Simulation summary

PET-OMat-S (machine-learned potential) gives Ni₃CuAl₄ (P4/mmm) (+3% [001] uniaxial strain) an energy relative to the unstrained cell of 2.615 meV/atom and a uniaxial stress, positive in tension of 2.114 GPa.

PET-OMAD-S (machine-learned potential) gives GaScInN₃ (Imm2) a lowest optical phonon at the zone centre (negative if imaginary) of -97.17 cm⁻¹.

r2SCAN predicts that Ru4GeSi3 (R3) (remark: doubtful: the gap is so narrow that the bands may be inverted) has a mean electron effective mass of 1.16 electron masses.

SCAN gives Hf₃GeO₈ (P4̄m2) a calculated band gap of 1.54 eV.

HSE06@PBE predicts that CdSO₄ (cadmium sulfate) (Cmcm) (fixed CaSO₄ cell) has a calculated smallest direct gap of 5.238 eV.

PBE gives Y₂O₃ (yttrium oxide) (P3̄m1) (fixed La₂O₃ cell) an elastic constant C11 of 105.7 GPa, an elastic constant C12 of 29.59 GPa, an elastic constant C13 of 23.75 GPa, an elastic constant C33 of 99.48 GPa and an elastic constant C44 of 20.93 GPa.

PBE predicts that Sr₂FeVO₆ (P4/mmm) (remark: doubtful: it includes the strain energy of another functional's geometry) has a formation energy of -2.38 eV per atom.

r²SCAN+D3(BJ)-ATM gives BiIn₃SeTe₅ (Cm) a mean electron effective mass of 0.36 electron masses.

HSE06@PBE predicts that GaAlNP (Cm) has a calculated smallest direct gap of 1.018 eV.

PET-OMAD-S (machine-learned potential) gives In₂Ga₂PSb₃ (P3m1) a formation energy of -0.11 eV per atom.

GW (G0W0@PBE) predicts that SiGe₃ (P4̄m2) ((001) biaxial strain, ε = -3%) has a calculated smallest direct gap of 1.101 eV.

r²SCAN+D3(BJ) gives CdSnO₂ (P4/nmm) (fixed MgSnO₂ cell) a mean electron effective mass of 0.26 electron masses.

MACE-MPA-0 (machine-learned potential) gives FeCoSn₂ (P6/mmm) ((0001) biaxial strain, ε = +3.6%) an energy relative to the unstrained cell of 34.71 meV/atom and a mean in-plane stress, positive in tension of 8.096 GPa.

HSEsol gives Rb2KAlF6 (Fm-3m) a calculated smallest direct gap of 8.801 eV.

SevenNet-0+D3(BJ) (machine-learned potential) gives MgCdZn2O4 (P3m1) a volume of 13.1 Å³ per atom.

WC predicts that Mg2Cd6S3Se5 (Cm) (-1% biaxial strain in the (001) plane) has a calculated band gap of 0.99 eV.

r²SCAN+rVV10 predicts that WMoO₆ (P2₁/m) ((001) biaxial strain, ε = +2%) has a mean electron effective mass of 0.83 electron masses.

r2SCAN predicts that TaSi₄C₅ (Imm2) has a density of 5.312 g/cm³, a mean distance to the nearest neighbour of 1.901 Å, a lattice constant a of 3.112 Å, a lattice constant b of 15.98 Å, a lattice constant c of 4.442 Å and a mean distance from the Ta site to its 4 nearest neighbours of 2.101 Å.

MACE-MPA-0 (machine-learned potential) gives Pb₂HfNbO₆ (P4/mmm) ((110) biaxial strain, ε = +2.4%) a volume of 14.5 Å³ per atom.

PBE gives GaB2P3 (Cmc21) (-1.2% biaxial strain in the (100) plane) a longest distance from B to its first shell of neighbours of 2.072 Å and a strain normal to the (100) plane of 0.391 %.

PET-MAD-S 1.6 (machine-learned potential) gives Ge₃S₂Se (P3̄m1) a shear modulus (Hill average) of 36.15 GPa, a Young's modulus (Hill average) of 89.55 GPa, an elastic constant C11 of 102.8 GPa, an elastic constant C12 of 26.34 GPa, an elastic constant C13 of 42.24 GPa and an elastic constant C33 of 86.71 GPa.

PET-OMAD-S+D3(BJ) (machine-learned potential) gives YSc₂Ga₂N₅ (Imm2) (+0.8% [001] uniaxial strain) a volume of 11.0 Å³ per atom.

r2SCAN gives Cd₈S₄Se₃Te (P3m1) a calculated smallest direct gap of 0.264 eV.

LDA predicts that PtCuAl₂ (P4/mmm) has a formation energy of -0.61 eV per atom.